Calculated properties

| Crystal | Case | Functional | Remark | Ionization potential change ΔI compared with the bare slab (bulk valence band top to vacuum level, both faces averaged) [eV] |
|---|---|---|---|---|
| substrate-free ZrO$_{2}$ film with a thickness of 8 cation layers, cut parallel to the (011) plane of the polar Pca21 crystal | polar axis c, at -1.5% biaxial strain, with 1 × (OH⁻ added on the positive face and H⁺ added on the negative face) per 37 Å² cell | one-shot HSE06 on r²SCAN+rVV10 orbitals and geometries | not checked against measurements; the bare film is only metastable; sensitive to the arrangement of H | 0.20 |
| substrate-free HfO$_{2}$ film with a thickness of 6 cation layers, cut parallel to the (100) plane of the polar Pca21 crystal | polar axis c, with 1 NH3 taken up on each face per 25 Å² cell | HSE06 on r²SCAN+rVV10 geometries | not checked against measurements; the bare film is only metastable; sensitive to the arrangement of H | -1.94 |
| substrate-free Hf$_{0.5}$Zr$_{0.5}$O$_{2}$ film with a thickness of 6 cation layers, cut parallel to the (100) plane of the polar Pca21 crystal | polar axis c, Hf and Zr in alternate planes, with 1 HCl taken up on each face per 26 Å² cell | HSE06 on r²SCAN+rVV10 geometries | not checked against measurements; the bare film is only metastable; sensitive to the arrangement of H | 0.57 |